Simulation summary

We ran GW (G₀W₀@PBE) on BiAsSTe2 in R3m (on the lattice of BiSbSTe2) and found that its calculated band gap is 0.26 eV. We ran SevenNet-0 (machine-learned potential) on BaPbSn2O6 in Pmm2 and found that its energy of formation is -1.82 eV per atom. We ran DFT-PBE on FePtPd3Ni3 in P-4m2 (shear strain of +1.5% between the [001] and [100] directions) and found that its mean distance to the nearest neighbour is 2.646 Å, its shortest distance from Pd to its first shell of neighbours is 2.645 Å and its longest distance from Pd to its first shell of neighbours is 2.709 Å. We ran DFT (LDA) on Mg4ZrSnO8 in P2/m and found that its calculated smallest direct gap is 3.479 eV. When PbCdTe2 in R-3m is calculated with DFT-PBE, the volume is 31.7 Å³ per atom. We ran DFT-PBE on a freestanding sheet of BiInSe3 (strained +1.6% along both in-plane axes) (remark: doubtful) and found that its ionization potential is 6.16 eV. We ran DFT-PBEsol on In4PAs2Sb in R3m and found that its density is 5.444 g/cm³, its mean distance to the nearest neighbour is 2.625 Å, its lattice constant a is 4.343 Å, its lattice constant c is 42.69 Å and its mean distance from the In site to its 4 nearest neighbours is 2.664 Å. When TaRuCo2 in P4/mmm is calculated with DFT-PBE, the volume is 13.0 Å³ per atom. We ran DFT (LDA) on GeScInSe4 in I-4m2 and found that its calculated band gap is 0.00 eV. When Cd2GaIn3O8 in R-3m (constrained to the Zn2GaIn3O8 lattice) is calculated with DFT-r2SCAN, the mean distance to the nearest neighbour is 2.044 Å and the mean distance from the Cd site to its 4 nearest neighbours is 2.117 Å. When LaLuNi2O6 in Imm2 (in the ferromagnetic phase) is calculated with SCAN (remark: doubtful: it includes the strain energy of another functional's geometry), the energy of formation is -2.56 eV per atom. We ran DFT-r2SCAN on InGaAl2N4 in P-42m and found that its calculated smallest direct gap is 2.368 eV.